optPBE-vdW gives a neutral Sb-on-Ga antisite (site 2 of 3) in In2Ga3AsSb4 (Cm) (30-atom cell) (remark: doubtful) a M_tot per cell of 0.445 μB and a largest on-site spin moment of 0.039 μB.